Computed values

Task: estimate the hybrid DFT (HSE06) result for hexagonal CsSrBi (P63/mmc).
Answer: calculated VBM–CBM gap 0.76 eV

Q: What does DFT (r2SCAN) give for Z-phase CrNbN (spin polarization neglected)?
A: The calculated VBM–CBM gap is 0.00 eV.

Q: What does r2SCANh give for orthorhombic Nd3SbO7 (Cmcm) (remark: 4f levels left out)?
A: The calculated VBM–CBM gap is 4.41 eV.

Task: estimate the DFT (r2SCAN) result for cubic zirconium monophosphide (Fm-3m) (spin polarization neglected).
Answer: calculated VBM–CBM gap 0.00 eV